Computed values

[PET-OMat-S (machine-learned potential)] SSeSn₄Te₂ [R3̄m] (remark: without LO-TO splitting): highest-frequency Γ mode without LO–TO splitting = 184 cm⁻¹